{"compound": "C18H10F12I2N2", "space_group": "P-1", "method": "r²SCAN+rVV10", "VB1–VB2 splitting [eV]": 0.30}